Computed values

We ran RPBE on Ti substituting for Ni at the (101) twin boundary in MnP-type NiSi (one solute atom per 1.01 nm²) (remark: not checked against measurements; the solute relaxes over 1 Å off that site) and found that its segregation energy from a substitutional site in bulk NiSi (negative if bound) (most stable site) is -1.07 eV.